Simulation summary

With r2SCAN with a full core hole, we obtain for an O atom (neighbours Ga at 1.82 Å (which has 4 O), In at 2.08 Å (5 O), In at 2.18 Å (5 O)) in low-density a-InGaZnO4 model with ρ = 4.75 g·cm⁻³ (defect-free, melt-quenched sample 1, broadened by 1 eV, energy scale aligned to the experimental peak of ZnO) (remark: not checked against measurements; a learned potential made the glass) a X-ray absorption cross-section σ at O K-edge peak 1 of 5 of 0.82 Mb, a X-ray absorption cross-section σ at the 2nd of 5 O K-edge peaks of 0.91 Mb, an O K-edge absorption cross section at the 3rd of 5 peaks of 0.65 Mb, a photoabsorption cross-section σ at O K-edge peak 4 of 5 of 0.66 Mb and a photoabsorption cross-section σ at O K-edge peak 5 of 5 of 0.55 Mb.